{"compound": "A-La2O3", "system": "Hf–Sr complex (HfLa–SrLa), charge +1, spin 1/2, about C1 symmetry, nucleus: La with 8 O at 2.34 to 2.86 Å, 2.81 Å from the atom with the most spin", "method": "DFT-HSE06", "remark": "a lower, rearranged state exists; the isotropic part lacks core polarization", "smallest-magnitude principal value of the ¹³⁹La hyperfine tensor [MHz]": -13.3, "principal ¹³⁹La hyperfine coupling of second-largest magnitude [MHz]": -14.0, "largest-magnitude principal value of the ¹³⁹La hyperfine tensor [MHz]": -17.1}
{"compound": "amorphous In-Ga-Zn-O (In:Ga:Zn = 5:1:6)", "system": "Zn atom (neighbours O at 1.86, 1.88 and 1.94 Å; nearest metal In at 2.97 Å; 4.1 Å from the defect) at an O vacancy holding one H (charge 0; as H on metal; the missing O was bonded to 1 In, 1 Ga and 1 Zn; nearest metals Ga at 2.0 Å, In at 2.1 Å, Zn at 2.5 Å, Zn at 3.3 Å and Zn at 3.7 Å)", "method": "HSE06 on r2SCAN geometries", "remark": "a learned potential made the glass; it may ionize in a larger cell; this form is never the stable one in HSE06", "atomic s spin population ρs in the PAW sphere [electrons]": 0.005, "np↑ − np↓ within the atomic PAW sphere [electrons]": 0.016, "local d spin magnetization in the PAW sphere [electrons]": 0.014}